crystal  symmetry  system  method  remark  result
monoclinic ordered Rb$_{0.5}$Li$_{0.5}$F  C2/c  +2% [100] uniaxial strain, lateral dimensions fixed  PBE  -  electron effective mass m* 0.54 m_e
Cu2ZnSnSSe3  Cm  +1% biaxial strain in the (001) plane  PBE+D3  -  strain energy per atom 0.572 meV per atom; mean in-plane stress (negative in compression) 0.699 GPa
WSTe  -  two-dimensional crystal  PBEsol  doubtful  mean nearest-neighbour (NN) spacing 2.512 Å; out-of-plane distance between the outermost atoms 3.384 Å; lattice parameter a 3.313 Å; avg. NN distance at the W site (3 neighbors) 2.419 Å
Co3NiSi8  Cmmm  +3% uniaxial strain along [100]  GFN1-xTB (tight binding)  -  strain energy per atom 4.561 meV per atom; uniaxial stress (tension positive) 3.542 GPa
rhombohedral AlGaSe$_{2}$Te  R3m  -  PBE+D3(BJ)  -  mass density 5.578 g/cm^3; mean nearest-neighbour (NN) spacing 2.621 Å; lattice parameter a 3.736 Å; unit cell dimension c 28.25 Å; avg. NN distance at the Al site (6 neighbors) 2.611 Å
orthorhombic ordered Ta$_{0.5}$Nb$_{0.5}$As$_{0.5}$P$_{0.5}$  Imm2  -  LAK  -  density of electronic states g(E) within roughly 0.2 eV on either side of the Fermi level 0.150 states/eV per atom
In5Al2PAs6  Imm2  -  PBEsol  -  formation energy -0.25 eV atom⁻¹
orthorhombic NbWO$_{4}$  Cmmm  (001) biaxial strain, ε$_{∥}$ = +3%, ε$_{⊥}$ = 0  LAK  -  calculated E$_{gap}$ 0.00 eV